First-principles data

Task: estimate the r2SCAN + Boltzmann transport with electron-phonon scattering result for ordered Mg0.5Cd0.5Ag (Fm-3m, #225) (remark: this method missed its lab check on Hall coefficients for a constant mean free path).
Answer: low-field Hall coefficient R0 at T = 295 K 0.325 ×10⁻¹⁰ m³/C and μ_Hall (T = 295 K, e-ph scattering only) 7.4 cm²/(V s)